DFT results

Q: What does r2SCAN give for the Be_Ga–Liᵢ complex in zinc-blende GaAs [F4̄3m, cubic] (charge state 0, C_3v symmetry) (remark: may depend on the cell's size and k-points)?
A: The bond length Be-As (the shortest at the defect) is 2.241 Å, the bond length Li-Be (at the defect) is 2.421 Å and the net spin moment is 0 μB.